formula & symmetry & theory & calculated smallest direct gap [eV] & experiment \\
\hline
LaLuO$_3$ & P2$_1$/m & HSE06@PBE & 6.066 & LaLuO3 (perovskite, Pnma): optical gap = 5.6 eV \\